{"compound": "orthorhombic ReCsON2", "space_group": "Pbcm", "method": "r2SCAN", "bulk modulus [GPa]": 26}